1. a-In–Ga–Zn–O with cation ratio In:Ga:Zn = 1:4:1, Zn atom (bonded to 3 O and 1 H; to 4 O without the defect; 1.69 Å from the defect) at interstitial H (charge -1; as H on metal; nearest metals Zn at 1.7 Å, Zn at 1.7 Å, Ga at 2.6 Å, Ga at 3.1 Å and In at 3.3 Å): r²SCAN (remark: such values missed their lab check; a learned potential made the glass; usually not the lowest form at this charge; the sign means little, as η is near 1) nuclear quadrupole coupling constant C_Q of ⁶⁷Zn 11.1 MHz, asymmetry parameter η of the electric field gradient tensor 0.97
2. a-In–Ga–Zn–O with cation ratio In:Ga:Zn = 2:1:3, Zn atom (bonded to 5 O; 2.44 Å from the defect) at interstitial H (charge -1; as a hydroxyl; nearest metals Zn at 2.4 Å, Ga at 2.4 Å, Zn at 2.4 Å, Zn at 2.7 Å and Ga at 3.1 Å): LAK on r2SCAN geometries (remark: such values missed their lab check; a learned potential made the glass; it may ionize in a larger cell; metals trap two of the electrons, and in HSE06 such forms are almost never as stable as charge +1) nuclear quadrupole coupling constant C_Q of ⁶⁷Zn -10.0 MHz
3. amorphous In-Ga-Zn oxide (In:Ga:Zn = 1:3:6), Zn atom (bonded to 4 O; 3.50 Å from the defect) at an O vacancy (charge +2; the missing O was bonded to 4 Zn; nearest metals Zn at 2.1 Å, Zn at 2.6 Å, Zn at 2.8 Å, Zn at 2.9 Å and Ga at 3.5 Å): LAK on r2SCAN geometries (remark: such values missed their lab check; a learned potential made the glass; the sign means little, as η is near 1) nuclear quadrupole coupling constant C_Q of ⁶⁷Zn -13.8 MHz
4. amorphous Ga-Zn mixed oxide with a molar Ga-to-Zn ratio of 1:5, Zn atom (bonded to 4 O; 3.95 Å from the defect) at interstitial H (charge -1; as a hydroxyl; nearest metals Zn at 2.2 Å, Zn at 2.3 Å, Zn at 2.3 Å, Zn at 2.4 Å and Zn at 2.5 Å): HSE06 on r2SCAN geometries (remark: such values missed their lab check; a learned potential made the glass; it may ionize in a larger cell; metals trap two of the electrons, and in HSE06 such forms are almost never as stable as charge +1) nuclear quadrupole coupling constant C_Q of ⁶⁷Zn 21.6 MHz
5. amorphous Ga-Zn mixed oxide with a molar Ga-to-Zn ratio of 1:2, Zn atom (bonded to 4 O at 1.91 to 2.01 Å), pristine, quenched model 3: HSE06 on r2SCAN geometries (remark: such values missed their lab check; a learned potential made the glass) nuclear quadrupole coupling constant C_Q of ⁶⁷Zn 13.4 MHz
6. underdense amorphous InGaZnO4 of density 5.53 g/cm³, Zn atom (bonded to 4 O; 2.56 Å from the defect) at an O vacancy with one H 2.2 Å away (charge -1; as H on metal; the missing O was bonded to 2 In and 1 Ga; the metals nearest to the vacant site are In at 1.4 Å, In at 1.9 Å, Ga at 2.9 Å, Zn at 3.0 Å and Ga at 3.1 Å): LAK on r2SCAN geometries (remark: such values missed their lab check; a learned potential made the glass; it may ionize in a larger cell; metals trap two of the electrons, and in HSE06 such forms are almost never as stable as charge +1) nuclear quadrupole coupling constant C_Q of ⁶⁷Zn 26.8 MHz
7. amorphous In-Zn mixed oxide with a molar In-to-Zn ratio of 1:2, Zn atom (bonded to 4 O; 3.94 Å from the defect) at interstitial H (charge +1; as a hydroxyl; nearest metals Zn at 2.2 Å, Zn at 2.5 Å, In at 2.6 Å, In at 2.6 Å and In at 2.8 Å): LAK on r2SCAN geometries (remark: such values missed their lab check; a learned potential made the glass) nuclear quadrupole coupling constant C_Q of ⁶⁷Zn 14.3 MHz
8. a-In–Ga–Zn–O with cation ratio In:Ga:Zn = 5:1:6, Zn atom (bonded to 5 O; 2.94 Å from the defect) at an O vacancy (charge 0; the missing O was bonded to 4 Zn; nearest metals Zn at 1.5 Å, Zn at 1.6 Å, Zn at 1.7 Å, Zn at 2.9 Å and Zn at 3.2 Å): r²SCAN (remark: such values missed their lab check; a learned potential made the glass; the sign means little, as η is near 1) nuclear quadrupole coupling constant C_Q of ⁶⁷Zn -24.1 MHz, asymmetry parameter η of the electric field gradient tensor 0.97
9. amorphous In-Ga-Zn oxide (In:Ga:Zn = 3:1:1), Zn atom (neighbours O at 1.96, 1.99 and 2.04 Å; H at 1.60 Å; nearest metal In at 3.06 Å; 1.6 Å from the defect) at an O vacancy holding one H (charge -1; as H on metal; the missing O was bonded to 2 In and 2 Zn; nearest metals Zn at 1.7 Å, In at 2.2 Å, Zn at 2.3 Å, In at 2.6 Å and Zn at 3.7 Å): r²SCAN (remark: such values missed their lab check; a learned potential made the glass; it may ionize in a larger cell; metals trap two of the electrons, and in HSE06 such forms are almost never as stable as charge +1; the sign means little, as η is near 1) nuclear quadrupole coupling constant C_Q of ⁶⁷Zn 19.5 MHz, asymmetry parameter η of the electric field gradient tensor 0.99
10. amorphous In-Zn mixed oxide with a molar In-to-Zn ratio of 1:3, Zn atom (bonded to 4 O at 1.89 to 2.04 Å), pristine, quenched model 6: r²SCAN (remark: such values missed their lab check; a learned potential made the glass) nuclear quadrupole coupling constant C_Q of ⁶⁷Zn 23.6 MHz, asymmetry parameter η of the electric field gradient tensor 0.45
11. amorphous In-Zn mixed oxide with a molar In-to-Zn ratio of 2:1, Zn atom (bonded to 4 O; 3.55 Å from the defect) at interstitial H (charge -1; as H on metal; nearest metals Zn at 1.6 Å, Zn at 2.4 Å, In at 2.7 Å, In at 3.3 Å and In at 3.4 Å): HSE06 on r2SCAN geometries (remark: such values missed their lab check; a learned potential made the glass; usually not the lowest form at this charge; the sign means little, as η is near 1) nuclear quadrupole coupling constant C_Q of ⁶⁷Zn -20.4 MHz
12. amorphous Ga-Zn mixed oxide with a molar Ga-to-Zn ratio of 5:1, Zn atom (bonded to 5 O; to 4 O without the defect; 2.67 Å from the defect) at interstitial H (charge -1; as a hydroxyl; nearest metals Ga at 2.3 Å, Ga at 2.5 Å, Ga at 2.6 Å, Zn at 2.7 Å and Ga at 2.9 Å): r²SCAN (remark: such values missed their lab check; a learned potential made the glass; metals trap two of the electrons) nuclear quadrupole coupling constant C_Q of ⁶⁷Zn 21.2 MHz, asymmetry parameter η of the electric field gradient tensor 0.68